Calculated properties

- beta-silicon nitride (space group No. 176), pair made of hydrogen at an interstitial site and boron on the silicon site, total spin moment of 1 μB in the -1 charge state and 0 μB in the -2 charge state, with a metastable structure in the -2 charge state: r2SCAN meta-GGA (remark: one charge is never the lowest (negative U); it has rearranged away from the named sites; the pair isn't bound at some charges; such values missed their lab check) E(q = -1, R$_{eq}$ of q = -2) − E(q = -1, R$_{eq}$ of q = -1) 1.92 eV, E(q = -2, R$_{eq}$ of q = -1) − E(q = -2, R$_{eq}$ of q = -2) 1.66 eV
- amorphous InGaZnO$_4$ quenched at 270 K/ps, O atom (bonded to 2 In and 2 Zn; 3.61 Å from the defect) at interstitial H (charge -1; as a hydroxyl; nearest metals Ga at 2.5 Å, In at 2.7 Å, Zn at 3.0 Å, In at 3.4 Å and In at 3.5 Å): HSE06 on r2SCAN geometries (remark: such values missed their lab check; a learned potential made the glass; it may ionize in a larger cell; metals trap two of the electrons, and in HSE06 such forms are almost never as stable as charge +1) ¹⁷O quadrupole coupling constant (C_Q) -1.27 MHz
- aqueous-phase attack of the OH⁻ ion that cleaves the Si–N bond of Si(OH)$_3$-NH$_2$ (a cluster representing silicon nitride), 4 additional explicit H₂O, etchant at 1 mol L⁻¹, associative reaction path: ωB97M-V/SMD//B3LYP-D4 (remark: this method missed its lab check) E$_{el}$(reactant complex) − E$_{el}$(separated reactants) -85.8 kJ/mol, E$_{elec}$ rel. to isolated reactants (TS1, Si-O formation/H transfer) -26.5 kJ/mol, electronic energy of the first intermediate (adduct) relative to the separated reactants -76.7 kJ/mol, E$_{el}$(TS2, H transfer) − E$_{el}$(separated reactants) -47.8 kJ/mol, electronic energy of the addition intermediate Int2 relative to the separated-reactant asymptote -79.3 kJ/mol, electronic energy of TS3 (H transfer) relative to the separated reactants -69.1 kJ/mol
- carbon (space group No. 227), substitutional tungsten dopant, global-minimum configuration found for each charge state: HSE06 hybrid DFT acceptor ionization energy (0/1−) 4.27 eV, pressure coefficient of the energy separation from the VBM up to the (0/-1) level 1 meV/GPa, pressure dependence of the (0/-1) level depth below E$_C$, d(E$_C$ − E$_T$)/dP 4 meV/GPa